DFT results

r²SCAN+rVV10 predicts that K2Ag3BH4 in No. 147 has a density of 3.44 g/cc, an E_compound − E_competing phases of 66 meV per atom, a cohesive energy E_c of 2.91 eV atom⁻¹ and a DOS at the Fermi level of 0.20 per eV per atom. r²SCAN+rVV10 gives MgGa2Se4 (magnesium gallium selenide) in No. 164 a density of 4.74 g/cc, an E_compound − E_competing phases of 9 meV per atom and a cohesive energy E_c of 3.59 eV atom⁻¹. DFT (r2SCAN) gives Ra3Al2Si2 in Immm a density of 5.53 g/cc, an E_compound − E_competing phases of -17 meV per atom, a cohesive energy E_c of 3.30 eV atom⁻¹ and a DOS at the Fermi level of 0.46 per eV per atom. r²SCAN+D4 gives Hg2SCN in P-1 a density of 7.01 g/cc and an E_compound − E_competing phases of 326 meV per atom. r²SCAN+rVV10 predicts that AcGaO3 in Cm has a density of 7.44 g/cc, an E_compound − E_competing phases of 299 meV per atom and a cohesive energy E_c of 5.83 eV atom⁻¹. r²SCAN+rVV10 predicts that La2AsI2 in P-3m1 has a density of 5.54 g/cc, an E_compound − E_competing phases of -35 meV per atom, a cohesive energy E_c of 4.70 eV atom⁻¹ and a DOS at the Fermi level of 0.36 per eV per atom. DFT-PBEsol predicts that ZrTa in P4/nmm has a density of 11.37 g/cc and a DOS at the Fermi level of 1.33 per eV per atom. DFT (r2SCAN) predicts that LiTiIr2 in I4/mmm has a density of 13.55 g/cc, an E_compound − E_competing phases of 40 meV per atom, a cohesive energy E_c of 5.80 eV atom⁻¹ and a DOS at the Fermi level of 0.52 per eV per atom. DFT-PBEsol predicts that TiNbMo4 in No. 123 has a density of 9.28 g/cc and a DOS at the Fermi level of 0.57 per eV per atom. DFT (r2SCAN) gives Ba2Ag3Ge5 in Ibam a density of 6.93 g/cc, a cohesive energy E_c of 3.54 eV atom⁻¹ and a DOS at the Fermi level of 0.275 per eV per atom. r²SCAN+rVV10 predicts that KSnSb in No. 186 has a density of 4.31 g/cc, an E_compound − E_competing phases of -46 meV per atom and a cohesive energy E_c of 2.82 eV atom⁻¹. DFT (r2SCAN) gives Tl2PbSb in No. 129 a density of 9.83 g/cc and a DOS at the Fermi level of 0.426 per eV per atom.